DFT results

* NaGdCl₄ (space group P1̄, no. 2): r2SCAN+rVV10 theoretical density 3.59 g/cc, signed distance to the hull of all other phases (positive above) 8 meV per atom, atomization energy per atom 4.28 eV atom⁻¹
* CoC₄H₂O₄·3H₂O (space group P1̄, no. 2): r2SCAN+rVV10 theoretical density 2.08 g/cc, signed distance to the hull of all other phases (positive above) 110 meV per atom, atomization energy per atom 4.61 eV atom⁻¹
* cubic NaWO₃ (100): r²SCAN E_surf 1.21 J m⁻²
* Cs₂MoI₆ (211) (space group Fm3̄m, no. 225): r2SCAN+rVV10 E_surf 0.21 J m⁻²
* Ga4SnSb2Se (space group I-42m): optB86b-vdW V/N 28.4 Å^3/atom
* Si₂ON₂ (disilicon dinitride oxide) (space group Cmc2₁, no. 36), (100) facet: r2SCAN+rVV10 E_surf 2.89 J m⁻²
* BaCa2P2 (space group P-3m1), (0001) surface: r2SCAN+rVV10 E_surf 0.68 J m⁻²
* SrAgTeF (space group P4/nmm, no. 129): r2SCAN+rVV10 V/N 22.3 Å^3/atom